Simulation summary

[HSE06] Pu4PI5 (C2/m): calculated band gap in one spin channel = 2.89 eV
[r2SCAN+rVV10 shifted to the HSE06 gap] Cs2KNbBr6 (C2/m): calculated absorption edge offset above Eg = 0.19 eV, direct-transition absorption onset at α = 10 × 10⁴ cm⁻¹ = 4.42 eV, 589 nm absorption coefficient due to k-conserving transitions = 0.00 per μm, theoretical maximum power conversion efficiency of a 0.5 μm thick solar cell from direct absorption = 7.3 %
[r²SCAN] YNiZn2 (Cmcm): Im ε_inter at ħω = 0.5 eV = 66, Im ε_inter at ħω = 0.75 eV = 47, Im ε_inter at ħω = 1 eV = 32, Im ε_inter at ħω = 1.25 eV = 26, Im ε_inter at ħω = 1.5 eV = 20, Im ε_inter at ħω = 2 eV = 17
[r2SCAN+rVV10] RbKIn2Cl8 (I-4): CBM effective mass = 0.63 m_0
[HSE06] Rb5Co2O4 (P-1): calculated VBM–CBM gap = 2.64 eV
[r²SCAN] Zr6Pd16Al7 (Fm-3m): bare Drude plasma energy = 2.83 eV, lowest plasmon energy = 13.75 eV, quasi-static Q_LSPR (−ε1/ε2) at 633 nm = 0.19, solar absorptance αs (opaque) = 36 %, VLT (10 nm film) = 24 %, interband ε2 averaged over 800–2500 nm = 60
[r²SCAN] CaYCu2Si2 (P-3m1): partial DOS of Ca 3d states at EF per eV and Ca atom = 0.13, partial DOS of Y 4d states at EF per eV and Y atom = 0.26, partial DOS of Cu 3d states at EF per eV and Cu atom = 0.096, partial DOS of Si 3p states at EF per eV and Si atom = 0.40
[r²SCAN] In4GaSn (C2/m): 400–700 nm absorption cross section per volume of a sphere in water in the small-particle limit = 6.2 μm²/μm³, 700–1350 nm absorption cross section per volume of a sphere in water in the small-particle limit = 1.9 μm²/μm³
[r²SCAN] ZnGa2Sn2 (P4/mbm): volume = 22.6 Å^3/atom
[HSE06] Ba2Y2Mn4O11 (Cmmm): maximum magnitude of the atomic-sphere moment μ(Mn) = 3.24 μ_B
[r2SCAN+rVV10] LiSrBiCl6 (P-31c): main component Vzz of the EFG tensor at Cl = 9.56 ×10²¹ V/m², ηQ(Cl) = 0.65, Cl quadrupolar coupling constant CQ (absolute value) = 18.9 MHz, highest Cl NQR frequency = 10.1 MHz
[r²SCAN] V2CuGa (P4/mmm): calculated VBM–CBM gap = 0.00 eV
[r2SCAN+U+rVV10] (NH4)2Ni(H2P2O7)2·2H2O (P-1): VB effective density of states at 300 K = 7.5e+20 per cm³, valence-band separation Ev1 − Ev2 within the VBM spin channel = 0.19 eV, ΔE to VB top of opposite spin = 0.06 eV
[r²SCAN] AlHf3N2 (P63/mmc): calculated VBM–CBM gap = 0.00 eV
[r2SCAN+rVV10] TmHBrCl (P63mc): me* (∥ ab) = 1.3 m_0, effective electron mass in the c direction = 1.1 m_0
[r²SCAN] Sr5Pt2Sn (I4/mcm): Pt 5d orbital occupancy per atom = 9.5, mean energy of the filled platinum 5d states measured from the Fermi level = -2.97 eV, Sn 5s orbital occupancy per atom = 1.8, mean energy of the filled tin 5s states measured from the Fermi level = -7.07 eV, Sn 5p orbital occupancy per atom = 4.2, mean energy of the filled tin 5p states measured from the Fermi level = -1.56 eV
[r2SCAN+rVV10] Rb6I5Cl (C2/m): average volume of rubidium atoms by Bader partitioning = 30.5 Å³, average volume of iodine atoms by Bader partitioning = 63.4 Å³, average volume of chlorine atoms by Bader partitioning = 44.0 Å³
[r²SCAN] Hf4RhPd3 (Pm): Hf–Rh nearest-neighbor distance = 2.68 Å, Hf–Pd nearest-neighbor distance = 2.72 Å
[r²SCAN] CaCuAgSn2 (I-4m2): Ag–Sn nearest-neighbor distance = 2.68 Å, Cu–Sn nearest-neighbor distance = 2.68 Å, Ca–Sn nearest-neighbor distance = 3.46 Å
[r2SCAN+rVV10 shifted to the HSE06 gap] CsK2CuS2 (Pnnm): refractive index at 589 nm for light polarized along a = 2.08, refractive index n along [010] at λ = 589 nm = 1.96, index of refraction for c-polarized light (589 nm) = 1.91
[r²SCAN] AgBeAsO4 (I-4): mean Bader effective charge QB of Ag = 0.71 e, mean Bader effective charge QB of Be = 1.77 e, mean Bader effective charge QB of As = 2.88 e, mean Bader effective charge QB of O = -1.34 e
[r²SCAN] Rb3PaGe2O8 (P-3m1): average volume of rubidium atoms by Bader partitioning = 26.5 Å³, average volume of protactinium atoms by Bader partitioning = 15.6 Å³, average volume of germanium atoms by Bader partitioning = 8.0 Å³, average volume of oxygen atoms by Bader partitioning = 17.7 Å³
[r²SCAN] Mn2Rh3Pt3 (Pmmm): mean Bader effective charge QB of Mn = 1.04 e, mean Bader effective charge QB of Rh = -0.15 e, mean Bader effective charge QB of Pt = -0.55 e
[r2SCAN+rVV10] Ca2AgSb2 (C2/m): mean Bader effective charge QB of Ca = 1.40 e, mean Bader effective charge QB of Ag = -0.41 e, mean Bader effective charge QB of Sb = -1.19 e